First-principles data

[r2SCAN+rVV10//rev-vdW-DF2] the reaction Si(CH3)2* → SiCH3* + CH3* on Co(0001) (remark: not checked against measurements): reaction energy (each species adsorbed separately) = -0.04 eV
[RPBE//rev-vdW-DF2] RhCl(CO)(a) → RhCl(a) + CO(a) on iodine-precovered rhodium (111) at 4.0 I nm⁻², 1.01 nm² cell (remark: this method puts whole depositions too far uphill): reaction energy (each species adsorbed separately) = 0.16 eV
[optB88-vdW//r2SCAN+rVV10] clean Cu(111), reaction Hf(NMe2)4 → C8H23HfN4* + H* (by C-H scission; Hf(NMe2)4 = tetrakis(dimethylamido)hafnium) at a full inhibitor layer of HCOOH (bound by HCOOH → CHO2* + ½ H2; 6.7 per nm²), 1.48 nm² cell (remark: not checked against measurements; the inhibitors move aside, over an unknown barrier): reaction energy (from the separated reactants to the adsorbed products) = -1.40 eV
[RPBE//rev-vdW-DF2] loss of one H atom from adsorbed HCOOH to the Ir(111) surface, leaving HCOO* and H*, at a fluorine precoverage of 11.6 atoms per nm², 1.03 nm² cell (remark: not checked against measurements): reaction energy (each species adsorbed separately) = 0.25 eV
[optB88-vdW//rev-vdW-DF2] cyclo[CH(O)CHCHCHCH]* → CHCHCHCHCHO* on Ru(0001) (remark: not checked against measurements): reaction energy (each species adsorbed separately) = -0.47 eV
[rev-vdW-DF2//r2SCAN+rVV10] clean Mo(110), reaction RuCp2 → C10H9Ru* + H* (by C-H scission; RuCp2 = bis(cyclopentadienyl)ruthenium), 1.12 nm² cell (remark: not checked against measurements): reaction energy (from the separated reactants to the adsorbed products) = -3.92 eV
[RPBE//r2SCAN+rVV10] Si(111) with one H on each top Si atom, etch step (*Si)2SiCl2 → the surface without it + SiCl2(g) (SiCl2 leaving; once the site has reacted with 1 HCl), 1.15 nm² cell (remark: r2SCAN+rVV10 missed its lab check on desorption): reaction energy (to the separated products) = 1.73 eV, desorption energy of the gaseous product = -0.10 eV
[optB88-vdW//r2SCAN+rVV10] bare TiN(100) surface, reaction MoF6 → MoF6* (between the inhibitors) at a full inhibitor layer of butanethiol (bound by BuSH → C4H9S* + ½ H2; 5.6 per nm²), less one molecule per cell,, 1.78 nm² cell (remark: not checked against measurements; the inhibitors move aside, over an unknown barrier; the reference layer relaxed to a lower form): reaction energy (from the separated reactants to the adsorbed products) = -2.96 eV
[r2SCAN+rVV10//rev-vdW-DF2] reaction Al(CH3CH(CH2)CH3)2(EtCp)* → Al(CH3CH(CH2)CH3)(EtCp)* + CH3CH(CH2)CH3* on Al-terminated RuAl(100) (remark: this method puts whole depositions too far uphill): reaction energy (each species adsorbed separately) = 0.03 eV
[r2SCAN+rVV10] a-Al2O3 slab with 7.2 surface OH per nm², reaction O-[C2H6ClSi]* + MoCl5 → O-MoCl4* + [C2H6ClSi]Cl at a full inhibitor layer of dichlorodimethylsilane (bound by SiMe2Cl2 + H* → SiC2H6Cl* + HCl; 3.6 per nm²), less one molecule per cell,, 1.11 nm² cell (remark: not checked against measurements; one patch of a glass that a learned potential made; the separated products may be too high; the slab has a lower form): reaction energy (from the separated reactants to the separated products) = -0.52 eV
[r2SCAN+rVV10] clean W(110), reaction [CH3O3S]* + Hf(NMe2)4 → NMe2* + [CH3O3S]Hf(NMe2)3* (Hf(NMe2)4 = tetrakis(dimethylamido)hafnium) at a full inhibitor layer of methanesulfonic acid (bound by MeSO3H → CH3SO3* + ½ H2; 6.1 per nm²), less one molecule per cell,, 1.48 nm² cell (remark: not checked against measurements): reaction energy (from the separated reactants to the adsorbed products) = 0.58 eV
[rev-vdW-DF2//r2SCAN+rVV10] amorphous SiO2 with 4.1 OH per nm², reaction O-H* + Ru(EtCp)2 → O-Ru(EtCp)* + EtCpH (Ru(EtCp)2 = bis(ethylcyclopentadienyl)ruthenium) at a full inhibitor layer of benzotriazole (bound by benzotriazole + OH* → C6H4N3* + H2O; 2.1 per nm²), 1.45 nm² cell (remark: not checked against measurements; one patch of a glass that a learned potential made; the separated products may be too high; the slab has a lower form): reaction energy (from the separated reactants to the separated products) = 1.77 eV
[RPBE//rev-vdW-DF2] elementary step HCHO* + * → CH2* + O* on tetragonal MoSi2(112) with Si termination (remark: not checked against measurements): reaction energy (each species adsorbed separately) = -0.68 eV
[r2SCAN+rVV10//rev-vdW-DF2] SiH3F(a) → SiH3(a) + F(a) on the Si-terminated (110) face of Mo5Si3 (remark: not checked against measurements): reaction energy (each species adsorbed separately) = -0.07 eV
[optB88-vdW//rev-vdW-DF2] Mo(NH3)(CO)* → Mo(NH2)(CO)* + H* on the Mo/N-terminated β-Mo2N(001) surface (remark: this method puts whole depositions too far uphill): reaction energy (each species adsorbed separately) = -0.75 eV
[rev-vdW-DF2] the reaction CHNH* → CNH* + H* on Al/Sc-terminated Al3Sc(111) (remark: not checked against measurements): reaction energy (each species adsorbed separately) = 0.62 eV